First-principles data

| Compound | Space group | Case | Functional | Remark | Result |
|---|---|---|---|---|---|
| Sb_i in a-Si:H ([H] = 10 at.%) | - | E_F at midgap | r2SCAN+rVV10 on r2SCAN geometries | not checked against measurements; a learned potential made the glass; no lower charge was tried; the cell was lower at charge 0, which isn't counted | q of the most stable charge state -1 e |
| InP | F-43m | Ga on P's site at the P core of the 90° Shockley partial, Burgers vector 1/6⟨112⟩, line along ⟨110⟩, glide plane (111), core structure: glide set, with the double-period reconstruction, one defect per 16.7 Å of line | HSE06 on r2SCAN geometries | not checked against measurements | most stable charge state at the dislocation core with the Fermi level at mid-gap 0.00 e; thermodynamically stable defect charge state in bulk, midgap Fermi level 0.00 e; (0/-1) transition level above the bulk valence band maximum for the defect at the dislocation core 0.75 eV; (-1/-2) transition level above the bulk valence band maximum for the defect at the dislocation core 0.97 eV; ε(+1/0) − E_VBM in the bulk 0.52 eV; ε(0/-1) − E_VBM in the bulk 0.77 eV |
| AlAs | F-43m | O on As's site at the As core of the 30° Shockley partial, Burgers vector 1/6⟨112⟩, line along ⟨110⟩, glide plane (111), core structure: glide set, with its core atoms paired along the line, one defect per 16.1 Å of line | HSE06 on r2SCAN geometries | not checked against measurements | most stable charge state at the dislocation core with the Fermi level at mid-gap -1 e; thermodynamically stable defect charge state in bulk, midgap Fermi level 1 e; ε(+1/0) − E_VBM in the bulk 1.41 eV; ε(0/-1) − E_VBM in the bulk 1.45 eV |
| cubic GaAs | No. 216 | H interstitial at the As core of the perfect 60° dislocation, Burgers vector 1/2⟨110⟩, line along ⟨110⟩, glide plane (111), core structure: glide set, with a 5/7 ring and a single period, one defect per 16.0 Å of line | HSE06 on r2SCAN geometries | not checked against measurements | most stable charge state at the dislocation core with the Fermi level at mid-gap 1 e; thermodynamically stable defect charge state in bulk, midgap Fermi level 1 e; ε(+1/-1) − E_VBM in the bulk 0.92 eV |
| interstitial Sb in amorphous BN with sp²-hybridized bonding | - | E_F at midgap | HSE06 on r2SCAN geometries | not checked against measurements; the glass is a bond-switching model; the guest binds to a flaw of the glass in some cells | q of the most stable charge state 0.00 e |
| cubic Ge | No. 227 | F on an interstitial site at the 90° Lomer dislocation, Burgers vector 1/2⟨110⟩, line along ⟨110⟩, glide plane (001), core structure: 5/7 ring, one defect per 16.1 Å of line | HSE06 on r2SCAN geometries | not checked against measurements; an electronic state is unsure; the crystal between the cell's cores is strongly sheared | ground-state charge of the core-segregated defect, Fermi level 12% of the gap above the valence band edge 1 e; equilibrium charge state q in the bulk for E_F = E_VBM + 12% of E_g 1 e; ε(+1/-1) − E_VBM in the bulk 0.14 eV |